We ran DFT-r2SCAN on tetragonal PdIr4La2Ge3 (P-4m2) and found that its computed E_g (with SOC) is 0.00 eV. When BaCoFeCmO6 (Cm) is calculated with r2SCAN+U, the computed E_g (with SOC) is 0.00 eV.